Calculated properties

## Br-covered Si(001)-2×1, reaction H(g) + Br* → HBr(g) (abstraction by a radical) at a surface Si atom, 2.36 nm² slab cell
transition-state theory on HSE06-D3(BJ)//r2SCAN+rVV10 with a ωB97M-V cluster correction results
remark: r2SCAN+rVV10 missed its lab check on barriers
log10 of the rate of crossing the barrier in s⁻¹ (from the gas at 1 Torr, per free site, 400 °C): 3.2
log10 of the rate of crossing the barrier in s⁻¹ (from the gas at 1 Torr, per free site, 600 °C): 3.8
log10 of the rate of crossing the barrier in s⁻¹ (from the gas at 1 Torr, per free site, 800 °C): 4.2
log10 of the rate of crossing the barrier in s⁻¹ (from the gas at 1 Torr, per free site, 1000 °C): 4.5

## 2×1-reconstructed clean Si(001), reaction Si3H8(g) → SiH(SiH3)2* + H* (dissociative adsorption; SiH(SiH3)2 goes to the Ge atom and H to the Si atom) at neighbouring atoms of two dimers in one row (bare Si and bare Ge), 2.36 nm² slab cell
transition-state theory on rev-vdW-DF2//r2SCAN+rVV10 results
remark: r2SCAN+rVV10 missed its lab check on barriers; a state with two lone dangling bonds may have a lower, spin-polarized form
log10 of the rate of crossing the barrier in s⁻¹ (from the gas at 1 Torr, per free site, 400 °C): 2.3
log10 of the rate of crossing the barrier in s⁻¹ (from the gas at 1 Torr, per free site, 600 °C): 2.0
log10 of the rate of crossing the barrier in s⁻¹ (from the gas at 1 Torr, per free site, 800 °C): 1.8
log10 of the rate of crossing the barrier in s⁻¹ (from the gas at 1 Torr, per free site, 1000 °C): 1.7
log10 of the rate constant of crossing the barrier in s⁻¹ (from the adsorbed state, 400 °C): 9.0
log10 of the rate constant of crossing the barrier in s⁻¹ (from the adsorbed state, 600 °C): 9.8

## (0001) face of alpha-quartz SiO2 bearing 9.7 geminal silanols per square nanometer, etch step (*O)2SiF2 + HBr(g) → (*O)SiBrF2 + *OH (HBr breaking the Si-O back bond), periodic slab with a lateral area of 1.44 nm²
transition-state theory on HSE06-D3(BJ)//r2SCAN+rVV10 with a CCSD(T) cluster correction results
remark: r2SCAN+rVV10 missed its lab check on barriers
log10 of the rate of crossing the barrier in s⁻¹ (from the gas at 1 Torr, per free site, 25 °C): -24.9
log10 of the rate of crossing the barrier in s⁻¹ (from the gas at 1 Torr, per free site, 250 °C): -13.5
log10 of the rate of crossing the barrier in s⁻¹ (from the gas at 1 Torr, per free site, 600 °C): -7.4
log10 of the rate constant of crossing the barrier in s⁻¹ (from the adsorbed state, 25 °C): -22.7
log10 of the rate constant of crossing the barrier in s⁻¹ (from the adsorbed state, 250 °C): -8.0
log10 of the rate constant of crossing the barrier in s⁻¹ (from the adsorbed state, 600 °C): -0.2